Computed values

We ran DFT-PBEsol on the (11-20) surface of Ga2AlB2As5 (space group R3m) (5.6 Å film) (remark: doubtful: the cell isn't fully relaxed) and found that its surface energy per unit area is 0.64 J m-2.
When orthorhombic GaAl4N5(001) surface (space group #71) (7.2 Å film) is calculated with HISS (remark: doubtful: it includes the strain energy of another functional's geometry), the surface energy per unit area is 3.74 J m-2.
When trigonal Ba2CdZnO2S2(11-20) surface (space group #156) (8.2 Å film) is calculated with DFT-PBEsol, the surface energy per unit area is 0.50 J m-2.
When hexagonal HfNi6Ge6(10-11) surface (space group #191) (7.6 Å film) is calculated with DFT-r2SCAN, the surface energy per unit area is 1.30 J m-2.
When hexagonal Zr2Fe3Si(10-10) surface (space group #194) (8.5 Å film) is calculated with DFT-r2SCAN, the surface energy per unit area is 2.40 J m-2.
When tetragonal InP(100) surface (space group #136) (17.9 Å film) is calculated with Vashishta (force field), the surface energy per unit area is 0.32 J m-2. Experimentally, InP (F-43m) has a surface energy of 0.86 J/m² (single crystal, (110) face, indentation bend fracture).
We ran r²SCAN-L on tetragonal Ti2InGa(110) surface (space group #123) (6.1 Å film) (remark: doubtful: it includes the strain energy of another functional's geometry) and found that its surface energy per unit area is 1.38 J m-2.
When rhombohedral CaIr2RhAl4(10-10) surface (space group #166) (4.9 Å film) is calculated with DFT-PBEsol, the surface energy per unit area is 1.75 J m-2.
When the (110) surface of Mg4Sc5Ni (space group P4/mmm) (9.0 Å film) is calculated with SevenNet-0 (machine-learned potential), the surface energy per unit area is 0.88 J m-2.
When tetragonal AcZnAsO(101) surface (space group #129) (3.8 Å film) is calculated with DFT-HSE06, the surface energy per unit area is 0.66 J m-2.
When the (010) surface of HfZr2Rh2NiAl3 (space group Amm2) (6.1 Å film) is calculated with WC (remark: doubtful: it includes the strain energy of another functional's geometry), the surface energy per unit area is 2.30 J m-2.
We ran DFT-PBEsol on Ta6Co7 mu phase(10-11) surface (12.3 Å film) and found that its surface energy per unit area is 3.36 J m-2.
We ran r²SCAN+rVV10 on tetragonal NbNi2Al(110) surface (space group #123) (5.9 Å film) and found that its surface energy per unit area is 2.39 J m-2.
When hexagonal UPt3(10-10) surface (9.8 Å film) is calculated with DFT-r2SCAN (remark: doubtful: the cell isn't fully relaxed), the surface energy per unit area is 1.77 J m-2.
We ran BEEF-vdW on the (010) surface of Sc5ZrP6 (space group C2/m) (16.7 Å film) (remark: doubtful: it includes the strain energy of another functional's geometry) and found that its surface energy per unit area is 1.53 J m-2.
We ran HSE12 on monoclinic LaCoAl(001) surface (space group #14) (10.1 Å film) (remark: doubtful: it includes the strain energy of another functional's geometry) and found that its surface energy per unit area is 1.28 J m-2.